CuHg₂InSe₄ [Cm], neutral Cu-site vacancy, 32-site supercell, all Δμ = 0 relative to the elemental phases by HSE06 hybrid DFT (remark: doubtful: it includes the strain energy of another functional's geometry) => formation energy E_f 1.29 eV
La4Sc, (110) film, about 8 Å thick ({100} on the underlying cubic axes) by vdW-DF3-opt2 => calculated band gap 0.00 eV
TiNiSi-type YPdAl, neutral interstitial N, 24-site supercell, all Δμ = 0 relative to the elemental phases by HSE06 hybrid DFT (remark: doubtful: it includes the strain energy of another functional's geometry) => formation energy E_f -0.77 eV
Sc₂FeIn [P4/mmm], (110) surface, 4.5 Å thin film by GGA-PBEsol => vacuum work function 3.44 eV
W₂MoGe₂Si₄ [I4mm], (110) surface, 9.1 Å thin film by r²SCAN+SOC (remark: doubtful: it includes the strain energy of another functional's geometry) => surface energy σ 2.14 J/m2
ZrTiAg [I4mm] by PET-OMat-S (machine-learned potential) (remark: without LO-TO splitting) => maximum zone-center phonon frequency (no LO-TO splitting) 246 cm^-1
GeSi₇ [R3̄m], Sb at the Si position (next to 6 Si), substitution level 1/28 by GFN1-xTB (tight binding) => electronic density of states near the Fermi level (within about 0.4 eV) 0.704 states/eV per atom
Mn2AuS4 [Fd-3m], Bi substituting for Au, 1 in 4 by DFT-LDA (remark: doubtful: it includes the strain energy of another functional's geometry) => substitutional energy 0.95 eV
SrPt₂In₃ [Cmcm] by r2SCAN meta-GGA => cell volume per atom 22.6 Å^3/atom
In3GaN4 [Cm], neutral Ga interstitial, 32-atom cell, from the pure elements by SOGGA11 (remark: doubtful: it includes the strain energy of another functional's geometry) => formation energy E_f 4.12 eV
RuNi₄Al₅ [C2/m], (110) surface, 7.7 Å thin film by HSE06 hybrid DFT => electronic density of states near the Fermi level (within about 0.2 eV) 0.338 states/eV per atom
Zr₃RuZn₂ [P3̄m1], (101̄0) surface, 4.0 Å thin film by r2SCAN meta-GGA => vacuum work function 3.77 eV
Y₄Ir₇Ge₆ [Im3̄m] by HISS => electronic density of states near the Fermi level (within about 0.4 eV) 0.271 states/eV per atom
InScO₃ [R3m], neutral O-site vacancy (site 1 of 3), 35-site supercell, all Δμ = 0 relative to the elemental phases by SevenNet-0 (machine-learned potential) => formation energy E_f 6.12 eV
Mo8Cr [I4/mmm], (110) surface, 13.1 Å film by GGA-PBEsol => vacuum work function 4.71 eV
MnRhTe, film, in (110) orientation,, ca. 11 Å thick, in the ordered crystal's own setting by optB88-vdW => magnetic moment per atom 1.34 μB/atom